Simulation summary

When Na2Te (C1, Fm-3m) at ambient pressure is measured, a = 7.294 Å. When Na2Te (Fm-3m) at ambient pressure is measured, the density is 2.9 g/cm³. PBEsol gives Na2Te (space group Fm-3m) (at 6 GPa) an a-axis lattice constant of 6.788 Å, a volumetric mass density of 3.686 g cm⁻³, an average nearest-neighbour interatomic distance of 2.939 Å, a shortest bond length from Na to its first coordination sphere of 2.939 Å, a longest center-to-vertex distance in the Na coordination polyhedron of 2.939 Å and a ΔV/V of -17.49 %.

HSE03 predicts that antifluorite Rb₂S (at 4 GPa) has a computed band gap of 3.19 eV.

In the lab, KI (Fm-3m) shows a bulk modulus of 11.7 GPa (rocksalt, 293 K). PBE gives KI (space group Fm3̄m) a bulk modulus K of 11 GPa.

r²SCAN gives W₂MoC₃ (space group P6̄m2) a bulk modulus K of 390 GPa.